Simulation summary

[Fe(CH4N2S)(H2O)5]³⁺ in aqueous solution, octahedral, sextet, ligand bound by 1 S; ligand, in any protonation state: thiourea by ωB97M-V/SMD//B3LYP-D4 with 12 explicit outer waters -> total outer-water charge (IAO) 0.90 e
[Zr(O2)2(H2O)4] in aqueous solution, dodecahedral, singlet, ligand bound by 4 O; ligand, in any protonation state: peroxide by ωB97M-V/SMD//B3LYP-D4 with 12 explicit outer waters -> total outer-water charge (IAO) 0.10 e
[Ce(C3H3O4)(OH)(H2O)6]2+ cation in aqueous media, square antiprismatic, singlet, ligand bound by 1 carboxyl O, protonated at carboxyl O; ligand, in any protonation state: malonate by ωB97M-V/SMD//B3LYP-D4 with 12 explicit outer waters -> total outer-water charge (IAO) 0.72 e
Ag(NH2OH)2(H2O)2⁺ (aq), seesaw, singlet, ligand bound by 2 amine N, protonated at O on N ×2; ligand, in any protonation state: hydroxylamine by ωB97M-V/SMD//B3LYP-D4 with 12 explicit outer waters -> total outer-water charge (IAO) 0.07 e
aqueous species Cu(C2H3O2)(OH)⁻, linear, singlet, ligand bound by 1 carboxyl O; ligand, in any protonation state: acetate by ωB97M-V/SMD//B3LYP-D4 with 12 explicit outer waters -> total outer-water charge (IAO) -0.41 e
HfF3(H2O)5⁺ (aq), trigonal dodecahedral, S = 0 by ωB97M-V/SMD//B3LYP-D4 with 12 explicit outer waters -> total outer-water charge (IAO) 0.39 e
aqueous [WO3(H3SiO4)]⁻, tetrahedral, singlet, ligand bound by 1 O, protonated at O ×3; ligand, in any protonation state: silicate by ωB97M-V/SMD//B3LYP-D4 with 12 explicit outer waters -> total outer-water charge (IAO) -0.10 e
aqueous [ScCl(OH)(H2O)4]⁺, octahedral, singlet by ωB97M-V/SMD//B3LYP-D4 with 12 explicit outer waters -> total outer-water charge (IAO) 0.41 e
[Pb(NH3)(H2O)5]2+ cation in aqueous media, pentagonal pyramidal, singlet by ωB97M-V/SMD//B3LYP-D4 with 12 explicit outer waters -> total outer-water charge (IAO) 0.37 e
aqueous species SnCl(OH)4(H2O)⁻, S = 0 state in an octahedral environment by ωB97M-V/SMD//B3LYP-D4 with 12 explicit outer waters -> total outer-water charge (IAO) -0.38 e
[RuF2(OH)2(H2O)2] in aqueous solution, octahedral triplet, two unpaired electrons by ωB97M-V/SMD//B3LYP-D4 with 12 explicit outer waters -> total outer-water charge (IAO) 0.14 e
Ni(HO2)(H2O)5⁺ (aq), octahedral, triplet, ligand bound by 1 O, protonated at O; ligand, in any protonation state: peroxide by ωB97M-V/SMD//B3LYP-D4 with 12 explicit outer waters -> total outer-water charge (IAO) 0.28 e
aqueous [Fe(H2NSO3)(H2O)5]²⁺, octahedral, sextet, ligand bound by 1 sulfuryl O; ligand, in any protonation state: sulfamate by ωB97M-V/SMD//B3LYP-D4 with 12 explicit outer waters -> total outer-water charge (IAO) 0.76 e
aqueous species Hf(C2O4)(OH)3(H2O)⁻, octahedral, singlet, ligand bound by 2 carboxyl O; ligand, in any protonation state: oxalate by ωB97M-V/SMD//B3LYP-D4 with 12 explicit outer waters -> total outer-water charge (IAO) -0.15 e
aqueous [Co(C2H4NO2)(H2O)4]²⁺, octahedral, singlet, ligand bound by 1 amine N and 1 carboxyl O; ligand, in any protonation state: glycinate by ωB97M-V/SMD//B3LYP-D4 with 12 explicit outer waters -> total outer-water charge (IAO) 0.66 e
aqueous species MoO3(H2SiO4)²⁻, tetrahedral, singlet, ligand bound by 1 O, protonated at O ×2; ligand, in any protonation state: silicate by ωB97M-V/SMD//B3LYP-D4 with 12 explicit outer waters -> total outer-water charge (IAO) -0.41 e
[GeCl2(OH)2(H2O)] in aqueous solution, singlet trigonal-bipyramidal complex by ωB97M-V/SMD//B3LYP-D4 with 12 explicit outer waters -> total outer-water charge (IAO) 0.18 e
aqueous [Pb(NH3)2(H2O)2]²⁺, seesaw, singlet by ωB97M-V/SMD//B3LYP-D4 with 12 explicit outer waters -> total outer-water charge (IAO) 0.30 e
aqueous [Si(C2H4NO2)(OH)3], trigonal bipyramidal, singlet, ligand bound by 1 O on N and 1 carbonyl O, protonated at amide N; ligand, in any protonation state: acetohydroxamate by ωB97M-V/SMD//B3LYP-D4 with 12 explicit outer waters -> total outer-water charge (IAO) -0.02 e
[Cd(NO3)(OH)(H2O)4] in aqueous solution, octahedral, singlet, ligand bound by 1 O; ligand, in any protonation state: nitrate by ωB97M-V/SMD//B3LYP-D4 with 12 explicit outer waters (remark: a species may have a lower form) -> total outer-water charge (IAO) 0.01 e
aqueous species As(C3H2O4)(OH)4⁻, trigonal bipyramidal, singlet, ligand bound by 1 carboxyl O; ligand, in any protonation state: malonate by ωB97M-V/SMD//B3LYP-D4 with 12 explicit outer waters -> total outer-water charge (IAO) -0.18 e
Ru(C2H4NO2)(H2O)4⁺ (aq), octahedral, singlet, ligand bound by 1 amine N and 1 carboxyl O; ligand, in any protonation state: glycinate by ωB97M-V/SMD//B3LYP-D4 with 12 explicit outer waters -> total outer-water charge (IAO) 0.31 e
aqueous [Mn(NH3)(H2O)5]³⁺, octahedral, quintet by ωB97M-V/SMD//B3LYP-D4 with 12 explicit outer waters -> total outer-water charge (IAO) 0.86 e
Y(SO4)(H2O)7⁺ (aq), square antiprismatic, singlet, ligand bound by 1 sulfuryl O; ligand, in any protonation state: sulfate by ωB97M-V/SMD//B3LYP-D4 with 12 explicit outer waters -> total outer-water charge (IAO) 0.33 e
aqueous species Si(C2O4)(OH)3⁻, trigonal bipyramidal, singlet, ligand bound by 2 carboxyl O; ligand, in any protonation state: oxalate by ωB97M-V/SMD//B3LYP-D4 with 12 explicit outer waters -> total outer-water charge (IAO) -0.14 e
aqueous [ZrF(OH)4(H2O)]⁻, octahedral, singlet by ωB97M-V/SMD//B3LYP-D4 with 12 explicit outer waters -> total outer-water charge (IAO) -0.27 e
aqueous [TeF4(H2O)], square pyramidal, singlet by ωB97M-V/SMD//B3LYP-D4 with 12 explicit outer waters -> total outer-water charge (IAO) 0.15 e
[Ni(C2H7NO)2(H2O)2]2+ cation in aqueous media, octahedral, triplet, ligand bound by 2 alcohol OH and 2 amine N, protonated at coordinated alcohol O ×2; ligand, in any protonation state: ethanolamine by ωB97M-V/SMD//B3LYP-D4 with 12 explicit outer waters -> total outer-water charge (IAO) 0.31 e
[Ir(NH3)4(H2O)2]³⁺ in aqueous solution, S = 0 state in an octahedral environment by ωB97M-V/SMD//B3LYP-D4 with 12 explicit outer waters -> total outer-water charge (IAO) 0.53 e
aqueous species FeCl4⁻, tetrahedral, sextet by ωB97M-V/SMD//B3LYP-D4 with 12 explicit outer waters -> total outer-water charge (IAO) -0.12 e
[Cu(CH3O3S)(H2O)3] in aqueous solution, roughly tetrahedral, singlet, ligand bound by 1 sulfuryl O; ligand, in any protonation state: methanesulfonate by ωB97M-V/SMD//B3LYP-D4 with 12 explicit outer waters -> total outer-water charge (IAO) 0.02 e
aqueous [Ni(C3H4N2)2(H2O)4]²⁺, octahedral, triplet, ligand bound by 2 ring N, protonated at ring N ×2; ligand, in any protonation state: pyrazole by ωB97M-V/SMD//B3LYP-D4 with 12 explicit outer waters -> total outer-water charge (IAO) 0.45 e